crystal  symmetry  case  functional  remark  result
diamond cubic Si  Fd-3m  defect pair of Se on a lattice site and H in an interstitial position, charge +1, C3v symmetry, local vibrational mode: the 2nd highest of 2, a bend or wag of H across its bond to Si, 2-fold degenerate  r2SCAN meta-GGA  -  ν_harm 795 1/cm; harmonic mode frequency ω (64-site supercell, Brillouin zone sampled at one point) 804 1/cm; ω_harm (defect H → D) 569 1/cm
amorphous SiO2 with 4.1 OH per nm²  -  band of the antisymmetric C-H stretch of CH3 bonded to C (2 modes per cell) at the reacting site after the step O-H* + Si(nPr)(OMe)3 → O-Si(nPr)(OMe)2* + MeOH, 1.5 nm² cell  DFT (PBEsol)  such values missed their lab check in r2SCAN+rVV10; one small patch, and a learned potential made the glass; the product may have lower forms  intensity-weighted mean harmonic frequency 3024 1/cm